First-principles data

Compound, Symmetry, Case, Method, Remark, Electron affinity [eV]
NbMoO₄ (010) surface, Cmmm, "top layer O, then NbMoO₂, from the bulk band edges", r2SCAN+U, -, 4.60
C14H6K2O18Tb2, P-1, "(001) surface, ending in K over O, from the bulk band edges", r2SCAN+rVV10, 4f levels left out, 3.40
Al7BN8, Cm, "(021) surface, ending in N over Al4N3, from the bulk band edges", DFT-HSE06, -, 0.59
C₂H₁₀F₁₀N₂Np₂ (110) surface, C2/c, "top layer a half layer of F, then F, from the bulk band edges", r2SCAN+rVV10, -, 5.81
Bi₂TeO₆ (131) surface, Cmce, "top layer 2 O, then 3 O, from the bulk band edges", DFT-HSE06, -, 4.63
UV₃O₁₀ (001) surface, P1̄, "top layer O, then O, from the bulk band edges", r2SCAN+U, -, 6.73
AgHfO(PO₄), C2/c, "(110)-oriented surface, top layer Ag (out of AgP), then O, P (out of AgP) and O, from the bulk band edges", DFT-r2SCAN, -, 2.94
MgIrF₆ (011̄2) surface, R3̄, "top layer a half layer of F, then 2 F and MgIr, from the bulk band edges", DFT-HSE06, -, 7.27
Y₄Hf₃O₁₂ (112) surface, P1̄, "top layer O, then O and 4 O, from the bulk band edges", DFT-HSE06, -, 1.24
Cu₂SiTe₃ (010) surface, Cc, "top layer CuSiTe₂, then Cu₂Te₂, from the bulk band edges", DFT-HSE06, -, 4.04
Ba2SmNbO6, Fm-3m, "(111) surface, ending in half a plane of Sm over Ba, from the bulk band edges", DFT-HSE06, 4f levels left out, -0.72
K₃La(AsO₄)₂ (001) surface, P2₁, "top layer O (out of KAsO), then KAs (out of KAsO) and O, from the bulk band edges", DFT-r2SCAN, -, 2.40